## Al3 Pd2 Sm1 in P6/mmm
r2SCAN results
formation energy from the elements: -0.9 eV per atom

## Ga1 Si3 Sr2 in Pmm2
r2SCAN results
V/N: 23 Å³ per atom

## Ca3 N3 Ru1 in P6_3/m
HSE06 results
maximum absolute site-projected moment within Ru spheres: 0.48 μ_B
maximum absolute site-projected moment within N spheres: 0.14 μ_B

## Fe2 Pt1 Rh1 in Pmmm
r2SCAN results
total magnetic moment per atom: 0.0 Bohr magnetons per atom

## Cl3 H1 Pb1 in P-1
HSE06 results
theoretical smallest direct gap: 4.93 eV
bandgap calculated with spin–orbit coupling (SOC): 4.07 eV
theoretical minimum direct band gap with spin-orbit coupling: 4.08 eV

## Sc8CO3S3 in R-3m
r2SCAN results
L* (CIELAB colour): 73
CIE 1976 a* coordinate: 2
b*: 19
CIE 1976 a,b chroma: 19

## Cl6 Hf1 Mn1 in R-3
r2SCAN+U+rVV10 results
absolute local spin moment on Mn including SOC: 4.49 μ_B

## Ga1 Nb2 Sb3 in P-4m2
r2SCAN results
bulk modulus K: 122 GPa

## VF4 in Pbam
r2SCAN+U+rVV10 results
formation energy from the elements: -2.9 eV per atom
observed: VF4 (hexagonal): formation enthalpy -1403.3 kJ/mol (298 K)

## Ca1 N4 Ni1 Pu2 in Cmcm
HSE06 results
theoretical E_gap: 0.4 eV

## Mg1 N6 Sc2 Ta3 in C2/m
r2SCAN results
scandium 3d density of states at the Fermi energy per eV per scandium atom: 0.19
tantalum 5d density of states at the Fermi energy per eV per tantalum atom: 0.69
nitrogen 2p density of states at the Fermi energy per eV per nitrogen atom: 0.10

## C9H9N3O4 in P-1
r2SCAN+rVV10 results
C45: -1.3 GPa
C46: -5.3 GPa
C56: 0.3 GPa

## Ca1 Mg3 O4 in Pmmm
r2SCAN results
G-modulus: 110 GPa
Young's modulus (Y): 265 GPa
transverse contraction ratio: 0.20
calculated density: 3.49 g/cm^3
incompressibility K: 149 GPa
universal elastic anisotropy index: 0.07

## K2 Np1 Rb3 S6 in C2/m
r2SCAN+rVV10 results
closest Np–S contact distance: 2.51 Å
closest K–S contact distance: 3.15 Å
closest Rb–S contact distance: 3.21 Å

## RbAuSe in Cmcm
r2SCAN+rVV10 results
bulk modulus K: 19 GPa

## As3 Mg2 Zn2 in C2/m
r2SCAN shifted to the HSE06 gap results
long-wavelength refractive index: 3.61
ion-clamped dielectric constant: 13.0
index of refraction at 589 nm: 4.11
long-wavelength Δn: 0.243
birefringence at 589 nm: 0.687
absorption threshold for vertical transitions at α = 1 μm⁻¹: 0.85 eV